formula	functional	work of interfacial separation per unit area [J/m^2]	work of adhesion (capped at twice the metal surface energy) [J/m^2]	equilibrium wetting angle θ_eq [deg]	separation between the metal and substrate slabs [Å]
Ta(110)/Ti-terminated Ti2SC(0001) interface	r2SCAN+rVV10	4.42	4.42	57	2.52